Calculated properties

r2SCAN predicts that Ag1 Cd3 (Cmmm, #65) has a lattice constant b of 8.575 Å, a density of 9.248 g/cm³ and a mean distance from Cd to its 12 nearest neighbours of 3.047 Å.
r2SCAN+D3(BJ) predicts that Ag1 C4 N4 Pd1 (Cmcm, #63) (remark: doubtful: two programs disagree under rVV10) has a lattice constant b of 10.53 Å and a lattice constant c of 6.335 Å.
HSE06+D3 predicts that N (C2221) (at 3 GPa) has a lattice constant b of 5.621 Å, a density of 1.482 g/cm³ and a mean distance to the nearest neighbour of 1.101 Å. Measurements on N2 (solid, Pa-3) at ambient pressure find a density of 1.026 g/cm³ (solid, low temperature).
PBEsol gives Ba1 Mn2 Sb2 (Fmmm, #69) (remark: doubtful) a lattice constant b of 6.304 Å.